Simulation summary

dicobalt hexacarbonyl tert-butylacetylene adsorbed on bare monoclinic ZrO2(-111), molecular adsorption, coverage 0.75 nm⁻² / r2SCAN+rVV10 (remark: at best metastable, as a reacted form is lower in r2SCAN+rVV10) / shortest bond from adsorbate O to surface Zr: 2.22 Å / shortest bond from adsorbate C to surface O: 1.32 Å / largest change in cobalt-carbon bond length on adsorption: 0.140 Å / largest change in carbon-oxygen bond length on adsorption: 0.131 Å / largest change in d(Co–Co) from the free to the adsorbed molecule: 0.029 Å